First-principles data

Task: estimate the r²SCAN result for ordered In0.25Al0.75As (P-43m).
Answer: band edge's slope at 300 K (valence edge at a fixed lattice) 0.19 meV/K, band edge's zero point shift (valence edge at a fixed lattice) 35 meV and band edge's shift at 300 K (valence edge at a fixed lattice) 76 meV

Task: estimate the r²SCAN result for Mg3Nb2O8 (C2/m).
Answer: band edge's slope at 300 K (conduction edge at a fixed lattice) -0.53 meV/K, band edge's zero point shift (conduction edge at a fixed lattice) -456 meV and band edge's shift at 300 K (conduction edge at a fixed lattice) -535 meV

Task: estimate the r²SCAN result for B-type Dy2O3.
Answer: band edge's slope at 300 K (conduction edge at a fixed lattice) -0.34 meV/K, band edge's zero point shift (conduction edge at a fixed lattice) -229 meV and band edge's shift at 300 K (conduction edge at a fixed lattice) -281 meV

Task: estimate the r²SCAN result for CuInGa4Se8 (P-42m).
Answer: band edge's slope at 300 K (conduction edge at a fixed lattice) -0.23 meV/K, band edge's zero point shift (conduction edge at a fixed lattice) -29 meV and band edge's shift at 300 K (conduction edge at a fixed lattice) -81 meV

Task: estimate the r²SCAN result for chalcopyrite CdSiSb2.
Answer: band edge's slope at 300 K (valence edge at a fixed lattice) 0.05 meV/K, band edge's zero point shift (valence edge at a fixed lattice) 10 meV and band edge's shift at 300 K (valence edge at a fixed lattice) 20 meV

Q: What does r²SCAN give for roquesite (CuInS2)?
A: The band edge's slope at 300 K (conduction edge at a fixed lattice) is -0.06 meV/K, the band edge's zero point shift (conduction edge at a fixed lattice) is -21 meV and the band edge's shift at 300 K (conduction edge at a fixed lattice) is -32 meV.

Q: What does r²SCAN give for AgZn2AlS4 (I-42m)?
A: The band edge's slope at 300 K (conduction edge at a fixed lattice) is -0.20 meV/K, the band edge's zero point shift (conduction edge at a fixed lattice) is -49 meV and the band edge's shift at 300 K (conduction edge at a fixed lattice) is -86 meV.

Q: What does r²SCAN give for Hf3TiO8 (P-1)?
A: The band edge's slope at 300 K (valence edge at a fixed lattice) is 0.32 meV/K, the band edge's zero point shift (valence edge at a fixed lattice) is 267 meV and the band edge's shift at 300 K (valence edge at a fixed lattice) is 317 meV.